DFT results

| Compound | Symmetry | System | Method | Remark | Surface energy [J m⁻²] |
|---|---|---|---|---|---|
| trigonal MnO2Zn | P3m1, no. 156 | (11-20) face | DFT-r2SCAN | - | 1.1 |
| monoclinic GeS3Sn | C2/m, no. 12 | (10-1) face | r2SCAN+rVV10 | - | 0.1 |
| tetragonal Ag2N2SeTeTh2 | P4mm, no. 99 | (110) face | DFT-r2SCAN | - | 1.2 |
| monoclinic nitrogen(IV) oxide | P21/m, no. 11 | (100) face | r2SCAN+rVV10 | - | 0.1 |
| SrCaFeNbO6 | C2/c | (010) surface | DFT-r2SCAN | - | 1.3 |
| BiCu3Fe4O12 | Im-3 | (110) surface | DFT-r2SCAN | - | 1.0 |
| D03 Fe3Ge | - | (311) face | DFT-r2SCAN | - | 1.8 |
| cubic Nb3Pd | Pm-3n, no. 223 | (211) face | DFT-r2SCAN | - | 2.4 |
| tetragonal InV6Zn | P4/mmm, no. 123 | (103) face | DFT-r2SCAN | - | 2.1 |
| triclinic K5Te12Ti6 | P1, no. 1 | (101) face | r2SCAN+rVV10 | may be polar | 0.2 |
| rhombohedral AlS5ScZn2 | R3m, no. 160 | (0001) face | r2SCAN+rVV10 | may be polar | 0.7 |
| B2 AuZn | Pm-3m, no. 221 | (211) face | DFT-r2SCAN | - | 0.9 |
| NaHgP | P63/mmc | (11-23) surface | DFT-r2SCAN | - | 0.4 |
| trigonal Mn11Nb4V3 | P-3m1, no. 164 | (11-20) face | DFT-PBEsol | - | 3.1 |
| hexagonal Co3Sc2Si | P63/mmc, no. 194 | (20-23) face, spin-paired calculation | DFT-PBEsol | - | 2.3 |
| tetragonal AgAlMn2Te4 | I-4, no. 82 | (100) face | r2SCAN+rVV10 | - | 0.8 |
| Zr3Co | Cmcm | (041) surface | DFT-r2SCAN | - | 1.7 |
| MgSnN2 | Pna21 | (010) surface | DFT-r2SCAN | - | 1.8 |
| rhombohedral GeMo2Ti6 | R-3, no. 148 | (3-2-12) face | DFT-r2SCAN | perhaps lowered by a distortion | 2.1 |
| tetragonal BeCo2 | I4/mmm, no. 139 | (109) face | DFT-r2SCAN | - | 2.6 |
| trigonal Co9HfTa2 | P-3m1, no. 164 | (20-21) face | DFT-r2SCAN | - | 2.4 |
| Fe3Co4B3 | P63mc | (10-12) surface | DFT-r2SCAN | - | 2.5 |
| hexagonal Fe3Si2Y | P6/mmm, no. 191 | (21-30) face | DFT-r2SCAN | - | 2.1 |
| triclinic Br2CuS2Se4 | P-1, no. 2 | (110) face | r2SCAN+rVV10 | - | 0.2 |